DFT results

Calculations on a dilute V solute in ordered Sn<sub>0.25</sub>Ge<sub>0.75</sub> in P-4m2 with r²SCAN yield a dilute heat of solution of V of 1.36 eV, a solution enthalpy ΔH<sub>sol</sub> of V at the solid solubility limit of 2.04 eV and a V impurity relaxation volume Ω<sub>rel</sub> of 2.0 Å³. With r²SCAN, we obtain for a dilute V solute in Ti<sub>3</sub>InC<sub>2</sub> MAX phase a dilute heat of solution of V of -0.74 eV, a solution enthalpy ΔH<sub>sol</sub> of V at the solid solubility limit of -0.07 eV and a V impurity relaxation volume Ω<sub>rel</sub> of -3.2 Å³. With r²SCAN, we obtain for a dilute V solute in ScZr<sub>6</sub>N<sub>8</sub> in Fm-3m a dilute heat of solution of V of -1.81 eV, a solution enthalpy ΔH<sub>sol</sub> of V at the solid solubility limit of -0.08 eV and a V impurity relaxation volume Ω<sub>rel</sub> of -3.6 Å³. With PBEsol, we obtain for a dilute V solute in YZr<sub>2</sub>N<sub>3</sub> in I4/mmm a dilute heat of solution of V of -0.69 eV, a solution enthalpy ΔH<sub>sol</sub> of V at the solid solubility limit of 1.03 eV and a V impurity relaxation volume Ω<sub>rel</sub> of -10.3 Å³.